| Compound | Space group | Theory | Result | measured |
|---|---|---|---|---|
| NaPt$_3$B$_2$ | P6/mmm, no. 191 | DFT (r2SCAN) | calculated bandgap energy 0.00 eV | - |
| Na2PbI4 | C2/m | DD-r2SCANH with spin-orbit coupling | DD-r2SCANH minimum direct gap minus fundamental gap 0.13 eV | - |
| LiAlO$_2$ | P4$_1$2$_1$2, no. 92 | DFT (r2SCAN) | ρ 2.63 g/cc; energy above the convex hull of competing phases 14 meV per atom | density = 2.615 g/cm³ (γ) |
| Ti$_2$Nb$_2$As$_3$ | I2$_1$3, no. 199 | DFT (r2SCAN) | calculated bandgap energy 0.00 eV | - |